## ordered In₀.₇₅Ga₀.₂₅Se, sheet, biaxially strained in plane by +1%
GGA-PBE results
remark: doubtful
valence band maximum below the vacuum level: 5.84 eV

## Na₂O (space group #62)
LDA results
remark: doubtful
hole effective mass (harmonic mean over directions): 0.963 m0

## MoReS2Te2 (space group Imm2)
GGA-PBEsol results
near-Fermi-level density of states (DOS, window half-width ≈ 0.4 eV): 0.387 states/eV per atom

## Ga₂S₃ (space group #167), biaxial ε∥ = +1.2%, (0001) plane
GGA-PBE results
lowest zone-center optical phonon frequency (negative if imaginary): 65.45 cm⁻¹